Relaxed structures from a DFT study of B on Si's site next to P on Si's site in SiC (F-43m); 3C polytype

They can include metastable forms, forms that only their symmetry keeps from distorting, and reference structures, such as a clean host or a free molecule. Many lattices were held, and may come from another functional. Learned potentials proposed many of the starting structures, and made any amorphous part.

A supercell with the defect (1 B, 45 C, 1 P and 43 Si atoms), relaxed in r2SCAN:
90
Lattice="6.535 6.535 -4.3567 -6.535 4.3567 -6.535 -6.535 4.3567 6.535" pbc="T T T"
C -1.079 9.81 -9.815
Si -2.177 10.901 -8.72
C -1.136 7.576 -7.663
C -3.27 9.803 -7.626
C 1.072 9.793 -7.627
Si -4.357 6.521 -6.562
Si -2.199 8.71 -6.535
Si 2.174 8.711 -6.539
Si -4.36 10.901 -6.53
Si -0.012 10.896 -6.54
C -5.44 5.449 -5.454
C -1.097 5.437 -5.452
C -3.273 7.612 -5.454
C 1.077 7.62 -5.456
C -1.092 9.79 -5.457
C -5.367 14.239 -5.517
C -5.457 9.802 -5.436
C -3.263 11.981 -5.444
Si -4.362 4.354 -4.364
Si -6.54 6.537 -4.361
Si -2.181 6.529 -4.357
Si -4.359 8.71 -4.358
Si 0 8.712 -4.354
Si -6.535 10.914 -4.359
Si -2.174 10.892 -4.357
Si -4.356 13.108 -4.396
Si 2.176 6.539 -4.35
C -1.08 3.253 -3.265
C -3.272 5.44 -3.267
C 1.094 5.435 -3.269
C -7.636 5.458 -3.27
C -5.456 7.631 -3.268
C -1.089 7.618 -3.268
C 3.26 7.636 -3.259
C -3.266 9.798 -3.271
C 1.087 9.801 -3.269
C -5.44 11.993 -3.281
C -7.662 9.839 -3.232
Si -2.175 4.347 -2.178
Si 2.172 4.354 -2.16
Si -4.36 6.534 -2.176
Si 0.004 6.534 -2.173
Si -8.746 6.565 -2.184
Si -6.536 8.709 -2.16
Si -2.173 8.714 -2.175
P -8.745 10.859 -2.174
Si -4.352 10.895 -2.187
Si -6.539 13.069 -2.203
Si 2.18 8.744 -2.148
C -9.827 9.777 -1.182
C -1.092 1.093 -1.084
C -3.272 3.265 -1.091
C 1.081 3.267 -1.083
C -5.45 5.443 -1.091
C -1.09 5.444 -1.089
C -7.622 7.621 -1.085
C -3.267 7.624 -1.088
C 1.089 7.625 -1.088
C -5.442 9.8 -1.088
C -1.089 9.803 -1.088
C -3.269 11.98 -1.091
Si -2.181 2.18 0.005
Si -4.359 4.354 0
Si -0.012 4.356 0.009
Si -6.533 6.528 0.008
Si -2.173 6.54 0.001
Si -8.726 8.713 -0.027
Si -4.352 8.703 0.011
Si 0.04 8.754 0.001
Si -6.538 10.869 0.002
Si -2.173 10.891 0.003
C -1.104 3.279 1.11
C -7.613 5.438 1.098
C -3.265 5.449 1.087
C -9.802 7.632 1.081
C -5.434 7.61 1.11
C -1.075 7.64 1.085
C -3.269 9.796 1.102
Si -2.231 4.348 2.208
Si -6.505 4.358 2.209
Si -8.709 6.534 2.173
Si -4.365 6.482 2.209
Si -6.537 8.7 2.18
Si -2.157 8.716 2.177
C -3.337 3.335 3.335
C -5.379 5.376 3.335
C -3.232 7.586 3.304
B -4.359 4.354 4.328
Si -6.507 6.499 4.353
Si -6.499 4.358 6.496

A supercell with the defect (1 B, 45 C, 1 P and 43 Si atoms), relaxed in HSE06:
90
Lattice="6.535 6.535 -4.3567 -6.535 4.3567 -6.535 -6.535 4.3567 6.535" pbc="T T T"
C -1.079 9.81 -9.815
Si -2.178 10.901 -8.72
C -1.139 7.573 -7.665
C -3.27 9.803 -7.626
C 1.071 9.793 -7.627
Si -4.357 6.52 -6.564
Si -2.199 8.709 -6.536
Si 2.174 8.711 -6.539
Si -4.36 10.9 -6.53
Si -0.012 10.897 -6.539
C -5.441 5.448 -5.454
C -1.098 5.436 -5.453
C -3.273 7.611 -5.455
C 1.077 7.62 -5.456
C -1.092 9.79 -5.458
C -5.364 14.243 -5.52
C -5.457 9.802 -5.436
C -3.263 11.981 -5.444
Si -4.362 4.353 -4.364
Si -6.54 6.537 -4.361
Si -2.181 6.528 -4.357
Si -4.359 8.71 -4.358
Si -0.001 8.712 -4.354
Si -6.535 10.914 -4.359
Si -2.174 10.891 -4.356
Si -4.356 13.109 -4.397
Si 2.175 6.539 -4.35
C -1.079 3.252 -3.265
C -3.273 5.439 -3.267
C 1.094 5.435 -3.269
C -7.637 5.459 -3.27
C -5.456 7.631 -3.268
C -1.089 7.617 -3.269
C 3.259 7.637 -3.258
C -3.266 9.798 -3.272
C 1.087 9.801 -3.269
C -5.44 11.994 -3.282
C -7.663 9.84 -3.231
Si -2.174 4.347 -2.178
Si 2.172 4.353 -2.161
Si -4.36 6.534 -2.176
Si 0.004 6.534 -2.173
Si -8.747 6.566 -2.184
Si -6.537 8.709 -2.161
Si -2.173 8.714 -2.175
P -8.746 10.858 -2.174
Si -4.352 10.895 -2.187
Si -6.54 13.068 -2.203
Si 2.18 8.745 -2.146
C -9.83 9.775 -1.187
C -1.092 1.093 -1.084
C -3.272 3.265 -1.091
C 1.081 3.267 -1.083
C -5.45 5.443 -1.091
C -1.09 5.444 -1.089
C -7.622 7.621 -1.085
C -3.267 7.624 -1.088
C 1.089 7.625 -1.088
C -5.442 9.8 -1.089
C -1.089 9.803 -1.087
C -3.269 11.98 -1.091
Si -2.181 2.18 0.006
Si -4.359 4.355 0
Si -0.012 4.356 0.008
Si -6.532 6.528 0.008
Si -2.172 6.54 0.001
Si -8.727 8.713 -0.028
Si -4.352 8.704 0.011
Si 0.041 8.755 0.001
Si -6.539 10.869 0.001
Si -2.173 10.891 0.004
C -1.105 3.28 1.111
C -7.612 5.438 1.099
C -3.264 5.449 1.087
C -9.802 7.631 1.081
C -5.434 7.61 1.11
C -1.074 7.641 1.084
C -3.269 9.796 1.103
Si -2.231 4.348 2.209
Si -6.504 4.359 2.21
Si -8.709 6.534 2.173
Si -4.364 6.482 2.21
Si -6.537 8.7 2.18
Si -2.158 8.716 2.177
C -3.34 3.339 3.338
C -5.375 5.373 3.339
C -3.23 7.585 3.305
B -4.357 4.356 4.33
Si -6.507 6.499 4.353
Si -6.498 4.357 6.496

A supercell with the defect (1 B, 45 C, 1 P and 43 Si atoms), relaxed in PBEsol:
90
Lattice="6.535 6.535 -4.3567 -6.535 4.3567 -6.535 -6.535 4.3567 6.535" pbc="T T T"
C -1.078 9.811 -9.816
Si -2.177 10.901 -8.721
C -1.141 7.571 -7.666
C -3.269 9.804 -7.627
C 1.069 9.792 -7.627
Si -4.356 6.518 -6.565
Si -2.198 8.708 -6.536
Si 2.174 8.711 -6.539
Si -4.359 10.9 -6.53
Si -0.013 10.897 -6.539
C -5.441 5.448 -5.454
C -1.099 5.436 -5.454
C -3.273 7.61 -5.456
C 1.076 7.62 -5.456
C -1.092 9.789 -5.458
C -5.357 14.249 -5.525
C -5.457 9.801 -5.436
C -3.262 11.98 -5.443
Si -4.363 4.352 -4.363
Si -6.54 6.536 -4.361
Si -2.181 6.528 -4.357
Si -4.359 8.709 -4.359
Si 0 8.713 -4.354
Si -6.535 10.913 -4.359
Si -2.173 10.891 -4.356
Si -4.357 13.109 -4.398
Si 2.175 6.54 -4.35
C -1.078 3.251 -3.265
C -3.273 5.439 -3.267
C 1.094 5.434 -3.27
C -7.638 5.46 -3.269
C -5.456 7.631 -3.269
C -1.089 7.617 -3.268
C 3.258 7.638 -3.257
C -3.265 9.797 -3.272
C 1.087 9.801 -3.268
C -5.44 11.995 -3.282
C -7.663 9.841 -3.231
Si -2.174 4.347 -2.178
Si 2.172 4.353 -2.161
Si -4.36 6.534 -2.176
Si 0.004 6.534 -2.173
Si -8.748 6.568 -2.185
Si -6.537 8.71 -2.161
Si -2.173 8.714 -2.175
P -8.748 10.856 -2.175
Si -4.352 10.895 -2.188
Si -6.541 13.067 -2.203
Si 2.181 8.747 -2.145
C -9.836 9.769 -1.193
C -1.092 1.093 -1.083
C -3.272 3.265 -1.091
C 1.081 3.267 -1.083
C -5.45 5.443 -1.091
C -1.09 5.444 -1.089
C -7.621 7.62 -1.085
C -3.267 7.624 -1.088
C 1.089 7.625 -1.088
C -5.442 9.8 -1.089
C -1.089 9.803 -1.087
C -3.269 11.98 -1.091
Si -2.181 2.181 0.006
Si -4.359 4.355 0
Si -0.012 4.355 0.009
Si -6.532 6.528 0.009
Si -2.171 6.541 0.001
Si -8.729 8.714 -0.029
Si -4.353 8.704 0.012
Si 0.043 8.757 0.002
Si -6.54 10.87 0
Si -2.173 10.891 0.004
C -1.106 3.28 1.112
C -7.611 5.437 1.1
C -3.264 5.45 1.087
C -9.802 7.631 1.081
C -5.433 7.609 1.111
C -1.073 7.643 1.083
C -3.27 9.797 1.103
Si -2.231 4.348 2.211
Si -6.502 4.36 2.212
Si -8.709 6.534 2.173
Si -4.365 6.482 2.211
Si -6.538 8.7 2.179
Si -2.158 8.715 2.178
C -3.345 3.345 3.344
C -5.37 5.368 3.345
C -3.23 7.584 3.305
B -4.354 4.359 4.332
Si -6.505 6.497 4.352
Si -6.497 4.356 6.494

A supercell with the defect (1 B, 45 C, 1 P and 43 Si atoms), relaxed in RPBE:
90
Lattice="6.535 6.535 -4.3567 -6.535 4.3567 -6.535 -6.535 4.3567 6.535" pbc="T T T"
C -1.078 9.811 -9.816
Si -2.177 10.901 -8.721
C -1.138 7.574 -7.664
C -3.269 9.804 -7.627
C 1.07 9.793 -7.627
Si -4.357 6.518 -6.564
Si -2.198 8.709 -6.536
Si 2.174 8.711 -6.539
Si -4.359 10.9 -6.53
Si -0.013 10.897 -6.539
C -5.441 5.448 -5.454
C -1.099 5.436 -5.453
C -3.273 7.61 -5.455
C 1.077 7.621 -5.456
C -1.092 9.79 -5.457
C -5.359 14.247 -5.523
C -5.456 9.801 -5.437
C -3.262 11.981 -5.443
Si -4.363 4.353 -4.363
Si -6.54 6.536 -4.361
Si -2.181 6.528 -4.357
Si -4.359 8.709 -4.359
Si 0 8.713 -4.353
Si -6.534 10.913 -4.359
Si -2.173 10.891 -4.356
Si -4.357 13.109 -4.397
Si 2.175 6.54 -4.35
C -1.079 3.251 -3.265
C -3.273 5.439 -3.267
C 1.094 5.435 -3.27
C -7.638 5.46 -3.269
C -5.456 7.631 -3.269
C -1.089 7.617 -3.268
C 3.259 7.638 -3.257
C -3.265 9.797 -3.272
C 1.087 9.801 -3.268
C -5.44 11.994 -3.282
C -7.661 9.839 -3.233
Si -2.174 4.347 -2.178
Si 2.171 4.353 -2.161
Si -4.36 6.534 -2.176
Si 0.004 6.534 -2.173
Si -8.747 6.567 -2.185
Si -6.536 8.709 -2.161
Si -2.173 8.714 -2.175
P -8.748 10.857 -2.174
Si -4.352 10.895 -2.188
Si -6.54 13.067 -2.203
Si 2.181 8.747 -2.145
C -9.837 9.768 -1.189
C -1.092 1.093 -1.084
C -3.272 3.265 -1.091
C 1.081 3.267 -1.083
C -5.45 5.443 -1.091
C -1.09 5.444 -1.089
C -7.622 7.62 -1.085
C -3.267 7.624 -1.088
C 1.089 7.625 -1.088
C -5.442 9.8 -1.089
C -1.089 9.803 -1.087
C -3.269 11.98 -1.091
Si -2.181 2.18 0.006
Si -4.359 4.355 0.001
Si -0.012 4.355 0.008
Si -6.532 6.529 0.009
Si -2.172 6.541 0.001
Si -8.729 8.713 -0.028
Si -4.353 8.704 0.011
Si 0.042 8.756 0.002
Si -6.539 10.87 0.001
Si -2.173 10.891 0.004
C -1.105 3.28 1.111
C -7.611 5.438 1.1
C -3.264 5.45 1.087
C -9.803 7.631 1.081
C -5.434 7.61 1.11
C -1.073 7.642 1.083
C -3.27 9.797 1.103
Si -2.231 4.347 2.21
Si -6.503 4.36 2.212
Si -8.709 6.534 2.173
Si -4.366 6.482 2.21
Si -6.538 8.7 2.18
Si -2.158 8.716 2.177
C -3.343 3.343 3.343
C -5.371 5.37 3.343
C -3.232 7.587 3.302
B -4.355 4.358 4.332
Si -6.506 6.498 4.351
Si -6.498 4.356 6.495
